Crystal & Symmetry & Case & Functional & Remark & Result \\
\hline
splitting of a free TaO2 molecule into neutral TaO and O fragments & - & - & ωB97M-V//ωB97X-D3(BJ) & not checked against measurements & bond dissociation energy at 0 K 6.51 eV \\
reaction TaH2(Cp)* → TaH(Cp)* + H* on Si-terminated TaSi2(10-12) & - & - & rev-vdW-DF2 & this method puts whole depositions too far uphill; the surface itself rearranges & reaction energy (each species adsorbed separately) -0.17 eV \\
WN & Pm-3m & Mo migration by the interstitial mechanism & HSE06 on r2SCAN geometries & not checked against measurements; a lower path may be missing; a hybrid on so coarse a k-mesh is unreliable in a metal & migration barrier (in all three dimensions) 6.18 eV \\
rutile TiO2 & - & (111) film at +2% biaxial strain, space group C2, the ideal rutile cell's axes a ≤ b & DFT (PBEsol) & not checked against measurements; functionals give different space groups & lattice constant a 4.659 Å; lattice constant b 4.659 Å; lattice constant c 2.939 Å; volume per formula unit 31.88 Å³; largest deviation of a cell angle from 90° 1.2 degrees \\
C + Ir system (two neutral atoms in free space) & - & vs. E_cm, classical scattering on the repulsive part of V(r), lowest state found & scalar-relativistic Hartree-Fock & not checked against measurements & momentum-transfer cross section (at 100 eV) 2.56 Å²; momentum-transfer cross section (at 300 eV) 1.60 Å²; momentum-transfer cross section (at 1000 eV) 0.813 Å²; momentum-transfer cross section (at 3000 eV) 0.381 Å² \\
gaseous HfHF & - & name: fluorohydridohafnium & ωB97M-V//ωB97X-D3(BJ) & spin-contaminated & ground-state spin multiplicity 1 \\
an O vacancy in amorphous InGaZnO4 of low density (5.53 g/cm³) & - & 168-atom sample no. 5 & HISS + transition-state theory with r2SCAN prefactors & a learned potential made the glass; not checked against measurements; corrected for the glass's own relaxation & log10 of the defect's diffusivity in cm²/s (charge +2, at 100 °C) -25.0; log10 of the defect's diffusivity in cm²/s (charge +2, at 200 °C) -19.8; log10 of the defect's diffusivity in cm²/s (charge +2, at 300 °C) -16.4; log10 of the defect's diffusivity in cm²/s (charge +2, at 400 °C) -14.1 \\
4H-SiC & P63mc & iridium incorporated on the silicon sublattice, h configuration on the Si sublattice, M(q = 0) = 1 μ_B, M(q = -1) = 2 μ_B & HISS & such values missed their lab check & emission width at 0 K (electron capture at charge 0) 0.37 eV; emission width at 0 K (hole capture at charge -1) 0.37 eV \\